Computed values

Q: What does r2SCAN with half a core hole give for an O atom (neighbours Ga at 1.87 Å (which has 4 O), Ga at 1.89 Å (4 O), Zn at 1.96 Å (4 O)) in amorphous InGaZnO4 of low density (5.24 g/cm³) (defect-free, quenched sample 2, 1 eV broadening, energy scale calibrated to ZnO's measured peak) (remark: such values missed their lab check; a learned potential made the glass)?
A: The O K-edge absorption onset at a cross section of 0.25 Mb is 532.60 eV, the centroid energy of the O K-edge absorption spectrum between 528 and 548 eV is 539.40 eV, the energy of the 1st of 3 peaks in the oxygen K-edge X-ray absorption spectrum is 534.7 eV, the position of the 2nd of 3 oxygen K-edge absorption peaks is 539.4 eV and the energy of the 3rd of 3 peaks in the O K-edge XAS spectrum is 542.1 eV.